DFT results

r2SCAN+rVV10 predicts that Rb2ZrBr8 (space group C2/m) has an in-plane electron effective mass of 0.97 mₑ, a DOS effective mass m_d* of the conduction band of 9.3 mₑ, an effective density of states for electrons at T = 300 K of 7.2e+20 cm⁻³, an energy of the next conduction band above the lowest one of 0.78 eV, a hole eff. mass of 2.0 mₑ and an intralayer hole effective mass of 8.0 mₑ. r2SCAN+U+rVV10 predicts that VCl3 (space group P-1) has an in-plane electron effective mass of 18 mₑ, a DOS effective mass m_d* of the conduction band of 9.1 mₑ, an effective density of states for electrons at T = 300 K of 6.9e+20 cm⁻³, a CB1–CB2 separation within the CBM spin channel of 0.00 eV, a hole eff. mass of 8.5 mₑ and an intralayer hole effective mass of 7.8 mₑ. r2SCAN+rVV10 gives CdSn2Cl6 (space group C2/m) an in-plane electron effective mass of 0.63 mₑ, a DOS effective mass m_d* of the conduction band of 0.70 mₑ, an effective density of states for electrons at T = 300 K of 1.5e+19 cm⁻³, an energy of the next conduction band above the lowest one of 0.79 eV, a hole eff. mass of 2.5 mₑ and an intralayer hole effective mass of 2.7 mₑ. r2SCAN+U+rVV10 predicts that VOI (space group Pmmn) has an in-plane electron effective mass of 1.9 mₑ, a DOS effective mass m_d* of the conduction band of 6.4 mₑ, an effective density of states for electrons at T = 300 K of 4.1e+20 cm⁻³, a CB1–CB2 separation within the CBM spin channel of 0.00 eV, a hole eff. mass of 0.81 mₑ and an intralayer hole effective mass of 0.54 mₑ. r2SCAN+rVV10 predicts that CaAuBr4 (space group P2_1/c) has an in-plane electron effective mass of 13 mₑ, a DOS effective mass m_d* of the conduction band of 10 mₑ, an effective density of states for electrons at T = 300 K of 8.3e+20 cm⁻³, a CB1–CB2 separation within the CBM spin channel of 0.00 eV, a hole eff. mass of 4.2 mₑ and an intralayer hole effective mass of 5.5 mₑ. r2SCAN+rVV10 gives KHIBr (space group Pm) an in-plane electron effective mass of 0.50 mₑ, a DOS effective mass m_d* of the conduction band of 0.42 mₑ, an effective density of states for electrons at T = 300 K of 6.8e+18 cm⁻³, an energy of the next conduction band above the lowest one of 0.86 eV, a hole eff. mass of 0.87 mₑ and an intralayer hole effective mass of 2.0 mₑ. r2SCAN+rVV10 gives AgSCl5 (space group Imma) an in-plane electron effective mass of 0.33 mₑ, a DOS effective mass m_d* of the conduction band of 2.4 mₑ, an effective density of states for electrons at T = 300 K of 9.2e+19 cm⁻³, an energy of the next conduction band above the lowest one of 0.15 eV, a hole eff. mass of 2.4 mₑ and an intralayer hole effective mass of 2.2 mₑ. r2SCAN+U+rVV10 predicts that CrSbI6 (space group C2) has an in-plane electron effective mass of 2.9 mₑ, a DOS effective mass m_d* of the conduction band of 1.7 mₑ, an effective density of states for electrons at T = 300 K of 5.6e+19 cm⁻³, a CB1–CB2 separation within the CBM spin channel of 0.13 eV, an energy separation to the opposite-spin conduction band minimum of 1.59 eV and a hole eff. mass of 1.5 mₑ. r2SCAN+rVV10 predicts that SrSb2O4 (space group C2/m) has an in-plane electron effective mass of 1.1 mₑ, a DOS effective mass m_d* of the conduction band of 2.7 mₑ, an effective density of states for electrons at T = 300 K of 1.1e+20 cm⁻³, an energy of the next conduction band above the lowest one of 0.01 eV, a hole eff. mass of 1.7 mₑ and an intralayer hole effective mass of 1.2 mₑ. r2SCAN meta-GGA gives CaOBr2 (space group Cm) an in-plane electron effective mass of 1.6 mₑ, a DOS effective mass m_d* of the conduction band of 1.5 mₑ, an effective density of states for electrons at T = 300 K of 4.6e+19 cm⁻³, an energy of the next conduction band above the lowest one of 3.19 eV, a hole eff. mass of 1.4 mₑ and an intralayer hole effective mass of 1.3 mₑ. r2SCAN+rVV10 predicts that LiBrCl4 (space group P-1) has an in-plane electron effective mass of 0.40 mₑ, a DOS effective mass m_d* of the conduction band of 4.8 mₑ, an effective density of states for electrons at T = 300 K of 2.6e+20 cm⁻³, an energy of the next conduction band above the lowest one of 0.00 eV, a hole eff. mass of 6.9 mₑ and an intralayer hole effective mass of 5.4 mₑ. r2SCAN+rVV10 gives Er(OH)2Br (space group P2_1/m) an in-plane electron effective mass of 1.2 mₑ, a DOS effective mass m_d* of the conduction band of 1.1 mₑ, an effective density of states for electrons at T = 300 K of 3e+19 cm⁻³, an energy of the next conduction band above the lowest one of 0.59 eV, a hole eff. mass of 1.7 mₑ and an intralayer hole effective mass of 1.2 mₑ. r2SCAN+rVV10 gives C13H11CdNO7 (space group P-1) an in-plane electron effective mass of 7.2 mₑ, a DOS effective mass m_d* of the conduction band of 7.1 mₑ, an effective density of states for electrons at T = 300 K of 4.7e+20 cm⁻³, an energy of the next conduction band above the lowest one of 0.13 eV, a hole eff. mass of 12 mₑ and an intralayer hole effective mass of 9.0 mₑ. r2SCAN+rVV10 gives NbOCl2 (space group C2/m) an in-plane electron effective mass of 0.66 mₑ, a DOS effective mass m_d* of the conduction band of 1.4 mₑ, an effective density of states for electrons at T = 300 K of 4.3e+19 cm⁻³, an energy of the next conduction band above the lowest one of 0.29 eV, a hole eff. mass of 21 mₑ and an intralayer hole effective mass of 24 mₑ. r2SCAN+U+rVV10 gives Mn5(TeO3)4Cl2 (space group P21/c) an in-plane electron effective mass of 1.6 mₑ, a DOS effective mass m_d* of the conduction band of 3.8 mₑ, an effective density of states for electrons at T = 300 K of 1.8e+20 cm⁻³, a CB1–CB2 separation within the CBM spin channel of 0.00 eV, an energy separation to the opposite-spin conduction band minimum of 0.01 eV and a hole eff. mass of 11 mₑ. r2SCAN+rVV10 gives Pb5SnBr12 (space group C2/m) an in-plane electron effective mass of 0.34 mₑ, a DOS effective mass m_d* of the conduction band of 0.58 mₑ, an effective density of states for electrons at T = 300 K of 1.1e+19 cm⁻³, an energy of the next conduction band above the lowest one of 0.06 eV, a hole eff. mass of 4.3 mₑ and an intralayer hole effective mass of 3.2 mₑ.